Compound & Case & Theory & Remark & Bader charge of Cu (ground state) [e] & Bader charge of Cu (with the core hole, counting its charge) [e] \\
\hline
adsorbate-free Cu(111) & surface Cu atom (bonded to 9 Cu, and to N of the adsorbate; 0.2 Å above the adsorbate-free surface's top heavy atom; one of 2 alike) beside the adsorbed product of the step Ti(NMe2)4 → Ti(NMe2)3* + NMe2*, coverage 1.14 per nm² & r2SCAN on r2SCAN+rVV10 geometries & the product may have lower forms & 0.18 & 0.67 \\